Formula	Space group	System	Theory	Remark	Result
Gd,Sc-codoped polar orthorhombic (Pca2_1) HfO2 with Gd on 3.12% and Sc on 3.12% of the cation sites and compensating vacancies on 1.56% of the O sites	-	0 GPa, Hf30GdScO63 quasirandom supercell, single configuration	r2SCAN+rVV10	-	density 10.204 g/cm³; effective polar phonon frequency 308 cm-1
single-layer NbOCl2 with the NbOI2-type structure	-	nonpolar phase at the polar phase's lattice constants, under +4% biaxial strain	DFT (r2SCAN)	not checked against measurements	energy relative to the polar form 411.19 meV per 8-atom cell
gas-phase dissociative electron attachment e⁻ + WO(OMe) → W(OMe) + O⁻	-	-	PBE0-D3(BJ)//ωB97X-D3(BJ)	not checked against measurements; a ground state's spin is unsure	thermochemical threshold energy at 0 K 6.39 eV
S substituting for Al at the Σ3 (112)[1-10] symmetric tilt grain boundary in CsCl-type NiAl	-	2.49 solute atoms per nm²	LAK + Landauer transport	the same calculation in r2SCAN missed its lab check on pure metals' clean boundaries; may not be converged	specific resistance added to the clean boundary's 0.377 fΩ m²; specific resistance 0.683 fΩ m²; mean electron reflection probability 41.6 %; Landauer conductance per area 0.6095 ×10¹⁵ S/m²
cubic Sc2O3	Ia-3	interstitial Cl	hybrid DFT (HSE06)	a lower state may be missing; a further charge may be stable; this method missed its lab check	highest stable charge 3 e; lowest stable charge -1 e
amorphous In-Ga-O with In:Ga = 2:1	-	O atom (bonded to 3 In; 2.98 Å from the defect) at interstitial H (charge -1; as H on metal; nearest metals Ga at 1.8 Å, In at 1.8 Å, In at 2.9 Å, Ga at 3.0 Å and Ga at 3.3 Å)	DFT (r2SCAN)	not checked against measurements; a learned potential made the glass; usually not the lowest form at this charge; without the cell's charged background, about 0.2 eV higher per unit of positive charge; with the core hole its sign may differ	initial-state O 1s binding-energy shift (relative to its element's mean in the defect-free film) -0.29 eV; initial-state O 1s binding-energy shift (relative to the same atom without the defect) 0.10 eV
L12 scandium trialuminide	-	S(Sc) center	DFT (PBEsol)	not checked against measurements	change in formation energy at a hydrostatic volume change of -1.5% 51 meV; change in formation energy at a hydrostatic volume change of +1.5% -54 meV; change in formation energy at -2% biaxial strain in the (001) plane in the most favourable orientation 8 meV; change in formation energy at +2% biaxial strain in the (001) plane in the most favourable orientation -249 meV; change in formation energy at -1% strain under uniaxial stress along [100] in the most favourable orientation -35 meV; change in formation energy at +1% strain under uniaxial stress along [100] in the most favourable orientation -53 meV
TiN(111) covered by a complete O layer continuing the N sublattice, with H on one third of the O atoms	-	reaction O-H* + MoCp2H2 → O-MoH2(C5H5)* + CpH (MoCp2H2 = bis(cyclopentadienyl)dihydridomolybdenum), supercell area of 0.93 nm²	r2SCAN+rVV10	this method missed its lab check on barriers; a higher saddle may lie on the way; a lower path may exist	activation barrier (from the adsorbed state) 2.51 eV; transition-state energy (relative to the separated reactants) 1.42 eV
gas-phase reaction GeF4(thf) → GeF4 + THF	-	thf: tetrahydrofuran	PBE0-D3(BJ)	not checked against measurements	bond dissociation enthalpy at 298 K 48.9 kJ/mol; reaction entropy at 298 K and 1 bar 154 J/(mol K)
amorphous In-Ga-Zn oxide (In:Ga:Zn = 3:2:1)	-	random atom, defect-free	HSE06 ΔSCF on r2SCAN geometries	not checked against measurements; a learned potential made the glass	core-level O 1s binding-energy shift (relative to its element's mean in the defect-free film, mean over the 4 sites where it's bonded to 2 In and 1 Ga) -0.03 eV; core-level O 1s binding-energy shift (relative to its element's mean in the defect-free film, mean over the 3 sites where it's bonded to 3 In and 1 Ga) 0.08 eV; core-level Zn 2p binding-energy shift (relative to its element's mean in the defect-free film, mean over 4 sites) -0.02 eV; core-level Zn 2p binding-energy shift (relative to its element's mean in the defect-free film, lowest of 4 sites) -0.29 eV; core-level Zn 2p binding-energy shift (relative to its element's mean in the defect-free film, highest of 4 sites) 0.25 eV; scatter (1σ) of the core-level Zn 2p binding-energy shift (over 4 sites) 0.23 eV
beta-Ga2O3	C2/m	Na on Ga's site, in its lowest form at each charge	hybrid DFT (HSE06)	the supercell may bias an open shell's anisotropy; a charge isn't stable at this strain; not checked against measurements	transition level above the valence band top at -2% biaxial strain in the (001) plane (0/-1) 1.417 eV; transition level above the valence band top at -1% strain under uniaxial stress along [100] (0/-1) 1.420 eV
Si(100)-(2×1), with one Cl on each dimer atom	-	etch step Cl(g) → Cl (on its neighbour Si), with the surface's Ge-Si (the named bond) parted (the first reaction of Cl• near the Ge-Si dimer bond of (*Si)2(*SiCl)GeCl; Ge in place of the reacting Si atom), 1.18 nm² cell	RPBE//r2SCAN+rVV10	r2SCAN+rVV10 missed its lab check on barriers; another bond may react more easily; its electronic state is in doubt; semilocal DFT tends to lower or remove radicals' barriers; the etchant has already bound at the start; the path was followed in a higher electronic state; the saddle covers only part of the step; the saddle may be that of another motion	reverse barrier 0.40 eV
α-quartz SiO2(10-10) with 7.6 vicinal silanols per nm²	-	surface O atom (bonded to Si, and to Hf of the adsorbate; 0.5 Å below the adsorbate-free surface's top heavy atom) beside the adsorbed product of the step O-H* + HfCl4 → O-HfCl3* + HCl, at a coverage of 0.76/nm²	PBEsol ΔSCF on r2SCAN+rVV10 geometries	its lab check passed, but had no case like this; the product may have lower forms	core-level O 1s binding energy (from the vacuum level of the adsorbate-free surface, calibrated to one measured line) 536.91 eV; core-level O 1s binding-energy shift (relative to the substrate's own line) -1.16 eV
Gd- and Ta-codoped o-HfO2 (Pca2₁), Gd at 3.12% and Ta at 3.12% of the cation sublattice	-	0 GPa, Hf30GdTaO64 quasirandom supercell, single configuration	DFT (PBEsol)	-	mean static permittivity (at fixed strain) 22.7; static permittivity along the long axis a (at fixed strain) 20.3; static permittivity along b (at fixed strain) 25.3; static permittivity along the polar axis c (at fixed strain) 22.7
wurtzite GaN with Mg on 8.33% of the cation sites and Sn on 8.33% of the cation sites	-	stress-free, one quasi-random Ga40Mg4Sn4N48 cell	hybrid DFT (HSE06)	the same calculation in r2SCAN+rVV10 missed its lab check	optical permittivity perpendicular to c 5.18; optical permittivity along c 5.34
near-interface oxygen vacancy in a-SiO2/a-InGaZnO4	-	3.1 Å into the amorphous InGaZnO4 from interface 2, total charge +1, reaction: H in the O vacancy → the vacancy + H on a nearby anion	HISS	one path at one site in one model; the products have a lower arrangement; not checked against measurements	reverse barrier 0.69 eV; reaction energy (final less initial state) 0.51 eV